First-principles data

We ran r2SCAN meta-GGA on cubic Sc32AuSb31 in Im-3m (remark: the magnetic order is undecided) and found that its largest local moment is 0.17 μB, its spontaneous magnetization is 0.05 T, its absolute DOS spin polarization at EF is 46 % and its E(lowest non-FM order) − E(FM) is 0.0 meV per magnetic atom.